A Ti$_{\mathrm{Zr}}$ center in ZrSnS$_4$ (P$\bar{3}$m1, trigonal) (site fraction 1/4) was studied in optB88-vdW+U, where its calculated widest gap near the Fermi level equals 0.636 eV and its calculated gap between filled and empty levels equals 0.636 eV.
Within DFT-PBEsol, a neutral v$_{\mathrm{Si}}$ center (site 8 of 8) in Si$_2$GeN$_4$ (P1, triclinic) (simulation box of 28 atoms) is found to have a calculated widest gap near the Fermi level of 2.442 eV and a calculated gap between filled and empty levels of 0.000 eV.
Te substituting for Br in LiBr (I4/mmm) (under +2% of biaxial strain in the (001) plane, 1 in 16) was studied in revPBE, where its calculated widest gap near the Fermi level equals 3.763 eV and its calculated gap between filled and empty levels equals 0.000 eV. Measurements on undoped LiBr (NaCl structure, Fm-3m) find a band gap of 7.95 eV.
Within HSE06@PBE, orthorhombic tridymite (SiO2) (C2221) is found to have a calculated widest gap near the Fermi level of 7.418 eV and a calculated gap between filled and empty levels of 7.418 eV. As measured, SiO2 (hexagonal, P3121) has a band gap of 8.9 eV (direct).
Within rSCAN, a B$_{\mathrm{Ge}}$ center in ilmenite-type ZnGeO$_3$ (with 25% boron) is found to have a calculated widest gap near the Fermi level of 2.393 eV and a calculated gap between filled and empty levels of 0.000 eV.
AlGaN$_2$ (P$\bar{4}$m2, tetragonal) was studied in HSE06@PBE, where its calculated widest gap near the Fermi level equals 4.106 eV and its calculated gap between filled and empty levels equals 4.106 eV.
Within DFT-r2SCAN, InGa$_2$P$_3$ (P3m1, trigonal) is found to have a calculated widest gap near the Fermi level of 1.398 eV and a calculated gap between filled and empty levels of 1.398 eV.
Within HSE03, a neutral Cu$_{\mathrm{In}}$ center in ScCu$_2$InO$_4$ (P$\bar{3}$m1, trigonal) ((0001)-oriented, in-plane biaxial strain of -1%, supercell size 32 atoms) is found to have a calculated widest gap near the Fermi level of 1.177 eV, a calculated gap between filled and empty levels of 0.463 eV, a net spin moment of the cell of 2 μB and a largest spin moment on one atom of 0.981 μB.
ZrO2 (Pnma) was studied in HSE06@PBE, where its calculated widest gap near the Fermi level equals 6.194 eV and its calculated gap between filled and empty levels equals 6.194 eV. In experiments on ZrO2 (phase not stated), the band gap is 5.8 eV (indirect).
Within DFT-PBEsol, a freestanding sheet of SbRhS$_4$ is found to have a calculated widest gap near the Fermi level of 0.493 eV and a calculated gap between filled and empty levels of 0.227 eV.
Ag substituting for Cu in Cu2ZnSnSe4 (I-42m) (1 in 8) was studied in DFT (LDA), where its calculated widest gap near the Fermi level equals 0.480 eV and its calculated gap between filled and empty levels equals 0.000 eV. In experiments on undoped Cu2ZnSnSe4 (I-4), the band gap is 1.05 eV (single crystal, electrolyte electroreflectance).
Within r2SCAN+D3(BJ), a Ge$_{\mathrm{P}}$ center in BP (R$\bar{3}$m, rhombohedral) (with 12.5% germanium) is found to have a calculated widest gap near the Fermi level of 0.535 eV and a calculated gap between filled and empty levels of 0.000 eV. In experiments on undoped BP (zinc blende, F-43m), the band gap is 2.0 eV.
Within DFT-r2SCAN, Zn substituting for In (site 2 of 5) in In5AlAs6 (P1) (1 in 10) is found to have a calculated widest gap near the Fermi level of 0.482 eV and a calculated gap between filled and empty levels of 0.000 eV.
Ca2Mg4AsN3 (Cm) was studied in HSEsol, where its calculated widest gap near the Fermi level equals 0.701 eV and its calculated gap between filled and empty levels equals 0.701 eV.
A neutral Al vacancy in GaAl2AsSb2 (Cm) (30-atom cell) was studied in DFT-PBEsol, where its calculated widest gap near the Fermi level equals 0.271 eV and its calculated gap between filled and empty levels equals 0.000 eV.
Within DFT-PBE, a neutral O$_{\mathrm{i}}$ center in HfZrO$_4$ (Cmmm, orthorhombic) (simulation box of 24 atoms) is found to have a calculated widest gap near the Fermi level of 3.672 eV and a calculated gap between filled and empty levels of 3.672 eV.